[r2SCAN] intermetallic MnPt6Zn in P4/mmm: mean Mn Bader volume = 9.5 Å^3, mean Pt Bader volume = 16.6 Å^3, mean Zn Bader volume = 9.8 Å^3
[r2SCAN+rVV10] Ba2CeAcSe4 (barium cerium actinium selenide) in P2/m: Ce–Se nearest-neighbor distance = 3.07 Å, Ac–Se nearest-neighbor distance = 3.13 Å, Ba–Se nearest-neighbor distance = 3.24 Å